DFT results

Crystal, Space group, System, Method, Remark, Result, measured
ordered Ta0.25Nb0.75AsSe, "C2, #5", -, DFT-HSE06, -, DOS near EF (about ±0.4 eV) 0.365 states/eV per atom, -
ordered Mg0.25Cd0.25Zn0.5Te, "I-4, #82", "neutral Mg vacancy, 40-atom supercell, elemental reference states", PET-MAD-S 1.6+D3(BJ) (machine-learned potential), -, E_f 3.33 eV, -
Cd2B2O5, P-1, "Cu substituting for Cd (site 2 of 2), 1 in 8", r2SCAN+D4, -, theoretical largest Eg near the Fermi energy 1.446 eV; theoretical gap between the highest occupied and lowest unoccupied levels 1.446 eV, -
GaPd2Mn, "I4/mmm, #139", -, DFT-r2SCAN, -, ΔEf -0.60 eV/atom, "GaPd2Mn (L21, Fm-3m): formation enthalpy = -218 kJ/mol, or -0.565 eV/atom"
B4PAsSb2(11-20) surface, "R3m, #160", 3.5 Å slab, vdW-DF2, doubtful: it includes the strain energy of another functional's geometry, surface energy γ 0.58 J m⁻², -
SbGaSe2Te, -, ultrathin sheet, DFT-HSE06, doubtful, ionization potential 5.88 eV, -
CuPt2(001) surface, "Cmcm, #63", 9.7 Å slab, DFT-r2SCAN, -, DOS near EF (about ±0.2 eV) 0.940 states/eV per atom, -
ordered Sn0.375Si0.625, "Pm, #6", "Er substitutional on Sn (site 1 of 3), substitution level 1/12", HISS, -, theoretical largest Eg near the Fermi energy 0.393 eV; theoretical gap between the highest occupied and lowest unoccupied levels 0.000 eV, -
SnPd2Er(110) surface, "Fm-3m, #225", 4.7 Å slab, DFT-PBEsol, -, net spin moment 0.62 μ_B/atom, -
Ti3Ir2NiInAl2, Amm2, "neutral Ti vacancy (site 2 of 2), 27-atom cell, from the pure elements", SevenNet-l3i5 (machine-learned potential), -, E_f 2.50 eV, -
ordered Hg0.25Zn0.75Se, "Cm, #8", -, DFT-PBEsol, -, polycrystalline shear modulus in the Voigt-Reuss-Hill approximation 23.81 GPa; VRH Young's modulus 63.18 GPa; Poisson's ratio (Hill) 0.327, -
AlZnCo2Ir2Ti2, "P-4m2, #115", "neutral Al-on-Ti antisite (site 1 of 2), 32-atom supercell", DFT-r2SCAN, -, DOS near EF (about ±0.4 eV) 0.361 states/eV per atom; spin polarisation near the Fermi level 34.96 %; total magnetic moment per cell 3.757 Bohr magnetons; highest spin magnetic moment among all atomic sites 1.078 Bohr magnetons, -